Simulation summary

Calculations on Hf2NbZr3GeSi2 (Amm2) with PET-MAD-S 1.6 (machine-learned potential) (remark: doubtful: the cell and its end members may not have kept one structure) yield a mixing energy relative to Hf3Zr3GeSi2 and Nb3Zr3GeSi2 in the P-62m structure of 0.104 meV per atom.